SnSiC [No. 164] by HSE12s => bulk modulus 111 GPa